Calculations on the reaction Cu(dmap)* → Cu(CH3N(CH3)CH2C(CH3)O)* + H* on Cu(111) (dmap: 1-dimethylamino-2-propoxide) with harmonic transition-state theory on optB88-vdW//rev-vdW-DF2 (remark: the same calculation in rev-vdW-DF2 missed its lab check on barriers; the barrier may be too low, as DFT didn't follow the whole path) yield a log10 of the forward rate constant in s⁻¹ (200 °C) of 1.8, a log10 of the forward rate constant in s⁻¹ (300 °C) of 3.9, a log10 of the forward rate constant in s⁻¹ (400 °C) of 5.5 and a log10 of the backward rate constant in s⁻¹ (300 °C, per site at unit coverages) of 4.6.
With rev-vdW-DF2//r2SCAN+rVV10, we obtain for the reaction Hf* + pyridine(g) → Hf(py)* (py = pyridine) at a top Hf atom (originally bonded to 5 F and 1 O) on F-covered amorphous HfO₂ (6.7 F atoms/nm²) (in-plane supercell area: 1.19 nm2) (remark: not checked against measurements; a state may be metastable; one patch of a glass that a learned potential made; the surface is metastable, as it has a lower form) a reaction energy of the ligand's uptake of -1.08 eV.
Calculations on the gas-phase reaction Sr(thd)2 → Sr(thd) + thd (thd: 2,2,6,6-tetramethyl-3,5-heptanedionato) with a collision-limit estimate on ωB97M(2)//PBE0-D3(BJ) (remark: not checked against measurements) yield a log10 of an upper bound on the high-pressure rate constant in s⁻¹ (200 °C) of -32.8, a log10 of an upper bound on the high-pressure rate constant in s⁻¹ (300 °C) of -23.3 and a log10 of an upper bound on the high-pressure rate constant in s⁻¹ (400 °C) of -16.6.
Calculations on an oxygen atom occupying a phosphorus lattice site (O_P) in zinc-blende gallium phosphide (charge 0, spin 1/2, about C3v symmetry, nucleus: Ga with 1 O at 2.00 Å and 3 P at 2.36 to 2.40 Å, 3.74 Å from the atom with the most spin, mean of 3 alike) with PBEsol on HSE06 geometries yield a net spin on the atom (in its Voronoi cell) of 0.037 electrons.
With r2SCAN+rVV10//rev-vdW-DF2, we obtain for tetravanadium heptoxide (V₄O₇) (P1̄, #2) (remark: not checked against measurements; open d shells are described poorly without a U) a harmonic free energy of formation at 200 °C (from solid V and O2 gas at 1 bar) of -2.433 eV/atom, a harmonic free energy of formation at 300 °C (from solid V and O2 gas at 1 bar) of -2.373 eV/atom and a harmonic free energy of formation at 400 °C (from solid V and O2 gas at 1 bar) of -2.313 eV/atom.
Calculations on adsorbed CH₃C(O)CHCCH on Mo(321) with rev-vdW-DF2 yield a net Bader charge on the adsorbate of -1.67 e, a work function change on adsorption (one adsorbate per 1.11 nm²) of -0.43 eV and a highest harmonic wavenumber of the adsorbate of 3050 cm-1.
With PBEsol ΔSCF on r2SCAN+rVV10 geometries, we obtain for an N atom (in C3H8N; bonded to 2 C, and to Si of the surface; accepting an H bond from O) of reacted Hf(NEtMe)4 (split into C6H16HfN2 (on O and Si) and 2 × C3H8N (on Si)) on dried non-crystalline SiO₂ with strained, surface-exposed Si and free OH at an areal density of 1.4 nm⁻² (surface coverage 0.69 nm⁻²) (remark: its lab check passed, but had no case like this; one small patch, and a learned potential made the glass; the surface is metastable, as it has a lower form; other products may be lower) a core-level N 1s binding energy (from the vacuum level of the adsorbate-free surface, calibrated to one measured line) of 404.27 eV.
With PBEsol on HSE06 geometries, we obtain for interstitial iron (Feᵢ) in silicon-I (charge +1, spin 3/2, about C3v symmetry, nucleus: Si with 4 Si at 2.35 to 2.39 Å and 1 Fe at 2.78 Å, 2.78 Å from the atom with the most spin, mean of 3 alike) (remark: the isotropic part lacks core polarization) an isotropic ²⁹Si hyperfine coupling a of -4.67 MHz and an axial ²⁹Si hyperfine coupling b (A∥ = a + 2b) of 0.75 MHz.
Calculations on an oxygen–hydrogen defect pair (Oᵢ–Hᵢ) in IGZO (InGaZnO₄) (P2/m, #10) (row-ordered Ga/Zn, q = 0, S = 1/2, approximately C1 symmetry) with HSE06 (remark: this charge is never the stable one) yield a net spin on all the Ga atoms of -0.01 electrons, a net spin on all the H atoms of 0.00 electrons, a net spin on all the In atoms of 0.00 electrons, a net spin on all the O atoms of 1.00 electrons and a net spin on all the Zn atoms of 0.01 electrons.
With transition-state theory on HSE06-D3(BJ)//r2SCAN+rVV10, we obtain for bis(cyclopentadienyl)dimethylhafnium adsorbed on a full inhibitor layer of acetylacetone (enol) (bound by Hacac + NH2* → C5H7O2* + NH3; 3.4 per nm²), less one molecule per cell, on amorphous Si3N4 with 4.3 NH2 and 4.3 NH per nm² (1.16 nm² cell) (remark: not checked against measurements; one patch of a glass that a learned potential made; the slab has a lower form; with estimated vibrations) a Arrhenius activation energy of molecular desorption (250 °C) of 0.68 eV, a log10 of the rate constant of molecular desorption in s⁻¹ (150 °C) of 9.6, a log10 of the rate constant of molecular desorption in s⁻¹ (250 °C) of 11.2 and a log10 of the rate constant of molecular desorption in s⁻¹ (350 °C) of 12.3.
With HSE06 on r2SCAN+rVV10 geometries, we obtain for magnesium-doped wurtzite ZnO (41.7% of cation sites) (0 GPa, one Zn₂₈Mg₂₀O₄₈ quasirandom supercell, lowest of the unconstrained ferroelectric switching paths found, 48 formula units) a calculated band gap (at the transition state) of 3.6 eV.
Calculations on an extra Pb atom in organosilicate glass (SiCOH) with two methyl groups to three Si (charge +1, Fermi level at mid-gap, mean over cells' lowest sites) with r²SCAN (remark: not checked against measurements; the glass is a bond-switching model) yield a solution energy (against bulk Pb) of 1.99 eV and a solution energy (against a free Pb atom) of -0.83 eV.